First-principles data

## MnRh2In in Fm-3m, No. 225, zinc incorporated on the indium sublattice, 1 in 8
DFT-PBEsol results
remark: not the ground state
near-Fermi-level density of states (DOS, window half-width ≈ 0.4 eV): 0.730 states/eV per atom
spin polarization around the Fermi energy: 63.31 %
total spin moment per cell: 32.75 μ_B
maximum local spin moment: 3.651 μ_B